Simulation summary

formula & case & functional & remark & ionisation potential shift relative to the clean slab (measured from the bulk valence band maximum, averaged over the two faces) [eV] \\
\hline
vacuum-separated Hf$_{0.5}$Zr$_{0.5}$O$_2$ (001) slab containing 3 cation planes and constructed from the non-centrosymmetric orthorhombic structure (space group Pca2_1) & c-axis polarization, alternating hafnium and zirconium planes, uptake of 2 H$_2$O per face, negative face gaining 1 H⁺ from the positive face, both per 26 Å² cell & r2SCAN+rVV10 & not checked against measurements; the bare film is only metastable; sensitive to the arrangement of H & -1.59 \\